Computed values

According to DFT (r2SCAN), the silver selenide AgSe (Pa-3) has a net spin moment of 0.0 μ_B/atom.
At the DFT-PBEsol level, HgZn10Tl (I41/amd) shows a net spin moment of 0.0 μ_B/atom.
At the DFT (r2SCAN) level, Ti5O4N3 (C2/m) shows a net spin moment of 0.0 μ_B/atom.
According to DFT (r2SCAN), the cesium mercury aluminum selenide CsHg2AlSe4 (P3121) has a net spin moment of 0.0 μ_B/atom.
At the r2SCAN+rVV10 level, MgSiN2 (P41212) shows a net spin moment of 0.0 μ_B/atom.
According to r2SCAN+rVV10, YAsO3 (Pna21) has a net spin moment of 0.0 μ_B/atom.
At the r2SCAN+rVV10 level, RuTeSe (P213) shows a net spin moment of 0.0 μ_B/atom.
According to DFT (r2SCAN), marcasite-type RuAs2 has a net spin moment of 0.0 μ_B/atom.
According to hybrid DFT (HSE06), ordered ZnSe0.25S0.75 (R3m) has a net spin moment of 0.0 μ_B/atom.
At the DFT (r2SCAN) level, CsSbO5H4 (P-1) shows a net spin moment of 0.0 μ_B/atom.
According to DFT (r2SCAN), SiP3H (R3) has a net spin moment of 0.0 μ_B/atom.
According to r2SCAN+U, Cs2HfMo3O12 (R32) has a net spin moment of 0.0 μ_B/atom.